Calculated properties

According to r2SCAN, the (101̄0) surface of Re [P6₃/mmc] (relaxed 1×1 slab, 16.7 Å thick, cleaved across a 1.59 Å interlayer gap) (remark: in r2SCAN the structure is unstable, or nearly so, even before it's strained) has a workfunction of 4.70 eV. Experiment gives Re (hcp, P63/mmc) a work function of 5 eV (photoelectric).

According to LDA on rescaled PBEsol geometries, the (401) surface of Co [Fm3̄m] (non-reconstructed, misoriented from the (100) plane) (remark: not checked against measurements) has a workfunction of 4.84 eV. As measured, Co (fcc, Fm-3m) has a work function of 5 eV.

At the r2SCAN level, the (210) surface of ZrN [Fm-3m] (15.4 Å slab, relaxed in the 1×1 cell, cut between atomic planes 1.03 Å apart, with Zr and N outermost on both sides) (remark: r2SCAN probably overstates the clean faces' magnetism) shows a workfunction of 2.30 eV. As measured, ZrN (Fm-3m) has a work function of 3.9 eV.

At the r²SCAN+rVV10 level, a one-atom-thick Cu film lattice-matched to Pt(111) (remark: the program warned about an electronic state; the added element's arrangement is assumed) shows a workfunction of 4.71 eV.